When the aqueous conversion of [Sb(C5H7O2)(OH)2] (seesaw, singlet, ligand bound by 2 carbonyl O) to [Sb(C5H7O2)(OH)2(H2O)] (square pyramidal, singlet, ligand bound by 2 carbonyl O) (balanced by liquid water; ligand, in any protonation state: acetylacetonate) is calculated with LC-ωPBE-D3(BJ)/SMD//B3LYP-D4 with no outer waters (remark: not checked against measurements), the standard free energy change ΔG° at 25 °C is 16.5 kJ/mol.
We ran ωB97M-V/SMD//B3LYP-D4 with 12 explicit outer waters and a learned potential's vibrations on the aqueous conversion of [In(C3H3NS)(H2O)5]³⁺ (octahedral, singlet, ligand bound by 1 ring N) to [In(C3H3NS)(H2O)6]³⁺ (pentagonal bipyramidal, singlet, ligand bound by 1 ring N) (balanced by liquid water; ligand, in any protonation state: thiazole) (remark: not checked against measurements; unsure by about 10 kJ/mol) and found that its standard free energy change ΔG° at 25 °C is 25.0 kJ/mol.
When the aqueous-phase transformation of octahedral [InCl(OH)(H2O)4]⁺ (S = 0) into trigonal bipyramidal [InCl(OH)(H2O)3]⁺ (S = 0) (mass-balanced with liquid-phase water) is calculated with r²SCAN-D4/SMD//B3LYP-D4 with no outer waters (remark: not checked against measurements), the standard free energy change ΔG° at 25 °C is 14.1 kJ/mol.
We ran ωB97M-V/SMD//B3LYP-D4 with 12 explicit outer waters and a learned potential's vibrations on the aqueous conversion of [Y(OH)2(H2O)5]⁺ (capped octahedral, singlet) to [Y(OH)2(H2O)6]⁺ (dodecahedral, singlet) (mass-balanced with liquid-phase water) (remark: not checked against measurements; unsure by about 10 kJ/mol) and found that its standard free energy change ΔG° at 25 °C is 1.0 kJ/mol.
When the aqueous conversion of [TaF(OH)4(H2O)] (octahedral, singlet) to [TaOF(OH)2(H2O)2] (octahedral, singlet) (balanced by liquid water) is calculated with PBE0-D3(BJ)/SMD//B3LYP-D4 with no outer waters (remark: not checked against measurements), the standard free energy change ΔG° at 25 °C is 5.8 kJ/mol.
When the aqueous conversion of [Bi(CH3N5)(OH)(H2O)5]²⁺ (distorted pentagonal bipyramidal, singlet, ligand bound by 1 ring N, protonated at ring N) to [Bi(CH3N5)(OH)(H2O)4]²⁺ (pentagonal pyramidal, singlet, ligand bound by 1 ring N, protonated at ring N) (balanced by liquid water; ligand, in any protonation state: 5-aminotetrazolate) is calculated with PBE0-D3(BJ)/SMD//B3LYP-D4 with no outer waters (remark: not checked against measurements), the standard free energy change ΔG° at 25 °C is -1.3 kJ/mol.
When the aqueous conversion of [Co(CH3O3S)(H2O)5]⁺ (octahedral, quartet, ligand bound by 1 sulfuryl O) to [Co(CH3O3S)(H2O)4]⁺ (octahedral, quartet, ligand bound by 2 sulfuryl O) (balanced by liquid water; ligand, in any protonation state: methanesulfonate) is calculated with r²SCAN-D4/SMD//B3LYP-D4 with no outer waters (remark: not checked against measurements), the standard free energy change ΔG° at 25 °C is 17.4 kJ/mol.
When the aqueous conversion of [Ce(HO2)(OH)(H2O)5]⁺ (distorted dodecahedral, doublet, ligand bound by 1 O and 1 OH, protonated at coordinated O) to [Ce(HO2)(OH)(H2O)4]⁺ (pentagonal bipyramidal, doublet, ligand bound by 1 O and 1 OH, protonated at coordinated O) (balanced by liquid water; ligand, in any protonation state: peroxide) is calculated with PBE0-D3(BJ)/SMD//B3LYP-D4 with no outer waters (remark: not checked against measurements), the standard free energy change ΔG° at 25 °C is -13.4 kJ/mol.
We ran PBE0-D3(BJ)/SMD//B3LYP-D4 with no outer waters on the aqueous conversion of [Cu(NH3)3(H2O)2]²⁺ (square pyramidal, doublet) to [Cu(NH3)3(H2O)]²⁺ (square planar, doublet) (mass-balanced with liquid-phase water) (remark: not checked against measurements) and found that its standard free energy change ΔG° at 25 °C is 5.8 kJ/mol.
We ran ωB97M-V/SMD//B3LYP-D4 with no outer waters on the aqueous conversion of [Cu(C2H4NO2)(H2O)3]⁺ (square pyramidal, doublet, ligand bound by 1 O on N and 1 carbonyl O, protonated at amide N) to [Cu(C2H4NO2)(H2O)2]⁺ (square planar, doublet, ligand bound by 1 O on N and 1 carbonyl O, protonated at amide N) (balanced by liquid water; ligand, in any protonation state: acetohydroxamate) (remark: not checked against measurements) and found that its standard free energy change ΔG° at 25 °C is 8.0 kJ/mol.
When the aqueous conversion of [TiO(C2H3O2)2(H2O)2] (distorted pentagonal bipyramidal, singlet, ligand bound by 4 carboxyl O) to [Ti(C2H3O2)2(OH)2] (octahedral, singlet, ligand bound by 4 carboxyl O) (balanced by liquid water; ligand, in any protonation state: acetate) is calculated with ωB97M-V/SMD//B3LYP-D4 with no outer waters (remark: not checked against measurements), the standard free energy change ΔG° at 25 °C is 5.7 kJ/mol.
We ran r²SCAN-D4/SMD//B3LYP-D4 with no outer waters on the aqueous conversion of [Sn(C3H4N2)(OH)(H2O)]⁺ (distorted trigonal pyramidal, singlet, ligand bound by 1 ring N, protonated at ring N) to [Sn(C3H4N2)(OH)(H2O)2]⁺ (seesaw, singlet, ligand bound by 1 ring N, protonated at ring N) (balanced by liquid water; ligand, in any protonation state: imidazole) (remark: not checked against measurements) and found that its standard free energy change ΔG° at 25 °C is -0.1 kJ/mol.
When the aqueous conversion of [Mn(C6H5N3)(H2O)5]²⁺ (octahedral, sextet, ligand bound by 1 ring N, protonated at ring N) to [Mn(C6H5N3)(H2O)6]²⁺ (pentagonal bipyramidal, sextet, ligand bound by 1 ring N, protonated at ring N) (balanced by liquid water; ligand, in any protonation state: benzotriazole) is calculated with LC-ωPBE-D3(BJ)/SMD//B3LYP-D4 with no outer waters (remark: not checked against measurements), the standard free energy change ΔG° at 25 °C is 30.9 kJ/mol.
When the aqueous conversion of [Ag(HSO4)(H2O)3] (roughly tetrahedral, singlet, ligand bound by 1 sulfuryl O, protonated at sulfuryl O) to [Ag(HSO4)(H2O)2] (T-shaped, singlet, ligand bound by 1 sulfuryl O, protonated at sulfuryl O) (balanced by liquid water; ligand, in any protonation state: sulfate) is calculated with ωB97M-V/SMD//B3LYP-D4 with no outer waters (remark: not checked against measurements), the standard free energy change ΔG° at 25 °C is 1.0 kJ/mol.
We ran PBE0-D3(BJ)/SMD//B3LYP-D4 with no outer waters on the aqueous conversion of [Ru(C6H4O2)(H2O)4] (octahedral, singlet, ligand bound by 2 phenolic O) to [Ru(C6H5O2)(OH)(H2O)4] (octahedral, singlet, ligand bound by 1 phenolic O, protonated at phenolic O) (balanced by liquid water; ligand, in any protonation state: catecholate) (remark: not checked against measurements) and found that its standard free energy change ΔG° at 25 °C is 31.5 kJ/mol.
We ran LC-ωPBE-D3(BJ)/SMD//B3LYP-D4 with no outer waters on the aqueous conversion of [Hf(C2O4)(OH)3(H2O)]⁻ (distorted octahedral, singlet, ligand bound by 2 carboxyl O) to [Hf(C2O4)(OH)3(H2O)2]⁻ (pentagonal bipyramidal, singlet, ligand bound by 2 carboxyl O) (balanced by liquid water; ligand, in any protonation state: oxalate) (remark: not checked against measurements) and found that its standard free energy change ΔG° at 25 °C is 28.3 kJ/mol.
We ran LC-ωPBE-D3(BJ)/SMD//B3LYP-D4 with no outer waters on the aqueous conversion of [Co(HO2)(H2O)5]⁺ (octahedral, quartet, ligand bound by 1 O, protonated at O) to [Co(HO2)(H2O)4]⁺ (trigonal bipyramidal, quartet, ligand bound by 1 O, protonated at O) (balanced by liquid water; ligand, in any protonation state: peroxide) (remark: not checked against measurements) and found that its standard free energy change ΔG° at 25 °C is 3.0 kJ/mol.
We ran LC-ωPBE-D3(BJ)/SMD//B3LYP-D4 with no outer waters on the aqueous conversion of [Sc(C4H4O6)(H2O)4]⁺ (pentagonal bipyramidal, singlet, ligand bound by 1 alcohol OH and 2 carboxyl O, protonated at alcohol O and coordinated alcohol O) to [Sc(C4H4O6)(H2O)5]⁺ (square antiprismatic, singlet, ligand bound by 1 alcohol OH and 2 carboxyl O, protonated at alcohol O and coordinated alcohol O) (balanced by liquid water; ligand, in any protonation state: L-tartrate) (remark: not checked against measurements) and found that its standard free energy change ΔG° at 25 °C is 20.5 kJ/mol.
When the aqueous conversion of [Cu(C2H4NO2)(H2O)3]⁺ (square pyramidal, doublet, ligand bound by 1 O on N and 1 carbonyl O, protonated at amide N) to [Cu(C2H4NO2)(H2O)4]⁺ (octahedral, doublet, ligand bound by 1 O on N and 1 carbonyl O, protonated at amide N) (balanced by liquid water; ligand, in any protonation state: acetohydroxamate) is calculated with r²SCAN-D4/SMD//B3LYP-D4 with no outer waters (remark: not checked against measurements), the standard free energy change ΔG° at 25 °C is 6.0 kJ/mol.
We ran LC-ωPBE-D3(BJ)/SMD//B3LYP-D4 with no outer waters on the aqueous conversion of [Cd(C3H4N2)(OH)(H2O)4]⁺ (octahedral, singlet, ligand bound by 1 ring N, protonated at ring N) to [Cd(C3H4N2)(OH)(H2O)2]⁺ (tetrahedral, singlet, ligand bound by 1 ring N, protonated at ring N) (balanced by liquid water; ligand, in any protonation state: imidazole) (remark: not checked against measurements) and found that its standard free energy change ΔG° at 25 °C is -8.1 kJ/mol.
When the aqueous conversion of [WO2(HPO4)(OH)2(H2O)]²⁻ (distorted octahedral, singlet, ligand bound by 1 phosphoryl O, protonated at phosphoryl O) to [WO3(H2PO4)(OH)]²⁻ (trigonal bipyramidal, singlet, ligand bound by 1 phosphoryl O, protonated at phosphoryl O ×2) (balanced by liquid water; ligand, in any protonation state: phosphate) is calculated with ωB97M-V/SMD//B3LYP-D4 with no outer waters (remark: not checked against measurements), the standard free energy change ΔG° at 25 °C is -0.8 kJ/mol.
When the aqueous conversion of [Al(C6H8N3O2)(H2O)3]²⁺ (octahedral, singlet, ligand bound by 1 amine N, 1 carboxyl O and 1 ring N, protonated at ring N) to [Al(C6H10N3O2)(OH)2(H2O)2]²⁺ (trigonal bipyramidal, singlet, ligand bound by 1 carboxyl O, protonated at amine N and ring N ×2) (balanced by liquid water; ligand, in any protonation state: L-histidinate) is calculated with PBE0-D3(BJ)/SMD//B3LYP-D4 with no outer waters (remark: not checked against measurements), the standard free energy change ΔG° at 25 °C is 2.5 kJ/mol.
When the aqueous conversion of [BiF3(H2O)2] (distorted square pyramidal, singlet) to [BiF3(H2O)] (seesaw, singlet) (mass-balanced with liquid-phase water) is calculated with LC-ωPBE-D3(BJ)/SMD//B3LYP-D4 with no outer waters (remark: not checked against measurements), the standard free energy change ΔG° at 25 °C is -4.6 kJ/mol.
We ran ωB97M-V/SMD//B3LYP-D4 with 12 explicit outer waters and a learned potential's vibrations on the aqueous conversion of [Y(C4H4O6)(H2O)5]⁺ (square antiprismatic, singlet, ligand bound by 1 alcohol OH and 2 carboxyl O, protonated at alcohol O and coordinated alcohol O) to [Y(C4H4O6)(H2O)6]⁺ (capped square antiprismatic, singlet, ligand bound by 1 alcohol OH and 2 carboxyl O, protonated at alcohol O and coordinated alcohol O) (balanced by liquid water; ligand, in any protonation state: L-tartrate) (remark: not checked against measurements; unsure by about 10 kJ/mol) and found that its standard free energy change ΔG° at 25 °C is 6.0 kJ/mol.